compound & case & theory & remark & result \\
\hline
bare Ru(0001) & reaction RuCp2 → C10H9Ru* + H* (by C-H scission; RuCp2 = bis(cyclopentadienyl)ruthenium) at a full inhibitor layer of butanal (bound by butanal → C4H7O* + ½ H2; 3.8 per nm²), less one molecule per cell,, 1.57 nm² cell & r2SCAN+rVV10 & the inhibitors move aside, over an unknown barrier & d_TS(C–H), reacting atoms 1.47 Å; d_TS(H–Ru), reacting atoms 1.68 Å; d_TS(C–Ru), reacting atoms 2.09 Å \\
bare W(110) & reaction HfCp(NMe2)3 → C11H22HfN3* + H* (by C-H scission; HfCp(NMe2)3 = (cyclopentadienyl)tris(dimethylamido)hafnium) at a full inhibitor layer of trimethoxy(phenyl)silane (bound by SiPh(OMe)3 → SiC9H13O3* + ½ H2; 1.3 per nm²), less one molecule per cell,, 1.48 nm² cell & r2SCAN+rVV10 & an unconfirmed saddle & d_TS(C–H), reacting atoms 1.51 Å; d_TS(H–W), reacting atoms 1.81 Å; d_TS(C–W), reacting atoms 2.41 Å \\